Simulation summary

| formula | symmetry | method | remark | ΔE_mix vs. Immm Ta3Nb2C5 and Immm Ta3Nb2Si5 [meV atom⁻¹] |
|---|---|---|---|---|
| orthorhombic Ta3Nb2Si3C2 | Imm2 | r2SCAN meta-GGA | doubtful: it includes the strain energy of another functional's geometry | 186.0 |